{"compound": "NaGaS₂", "space_group": "I4/mcm", "method": "GW (G₀W₀@PBE)", "computed minimum direct band gap [eV]": 4.185}
{"compound": "HgPdSi₂", "space_group": "Cmcm", "method": "PBE", "computed E_gap [eV]": 0.00}